{"formula": "cubic VPd12", "sg": "No. 204", "case": "Pt_Pd center, dopant: Pt, 8.33%", "xc": "DFT-r2SCAN", "density of electronic states g(E) within roughly 0.4 eV on either side of the Fermi level [states/eV per atom]": 1.171}
{"formula": "monoclinic KMo2O2Cl7", "sg": "No. 15", "xc": "DFT-PBEsol", "highest spin moment of any atom [Bohr magnetons]": 0.428}
{"formula": "IrRhCoAl3", "sg": "P4mm", "case": "(110) surface, 6.2 Å film", "xc": "HSEsol", "remark": "doubtful: it includes the strain energy of another functional's geometry", "surface energy γ [J/m2]": 2.38}
{"formula": "tetragonal NpAsS", "sg": "No. 129", "case": "H_i× center, cell size N_atoms = 24", "xc": "DFT-r2SCAN", "density of electronic states g(E) within roughly 0.4 eV on either side of the Fermi level [states/eV per atom]": 0.629, "near-E_F spin polarization [%]": 67.15, "cell spin magnetic moment [Bohr magnetons]": 28.08, "highest spin moment of any atom [Bohr magnetons]": 3.640}
{"formula": "zinc-blende GaP", "sg": "F-43m", "case": "Na substituting for Ga, 6.25% Na", "xc": "DFT-PBEsol", "remark": "doubtful: the moment doesn't fit the electron count, so bands are partly filled on this k-mesh", "calculated widest band gap in the vicinity of the Fermi level [eV]": 1.272, "calculated E_LUMO − E_HOMO [eV]": 0.000, "expt.": "GaP (F-43m): band gap 2.2 eV (p-type)"}
{"formula": "trigonal CuPdAu7", "sg": "No. 149", "xc": "PET-OMAD-S (machine-learned potential)", "B_0 [GPa]": 166}
{"formula": "tetragonal ordered BeSe0.5Te0.5(110)", "sg": "No. 122", "case": "7.6 Å thick film", "xc": "DFT-PBEsol", "surface energy γ [J/m2]": 0.55}
{"formula": "monoclinic Ti3Te4(110)", "sg": "No. 12", "case": "10.7 Å thick film", "xc": "DFT (LDA)", "WF [eV]": 4.60}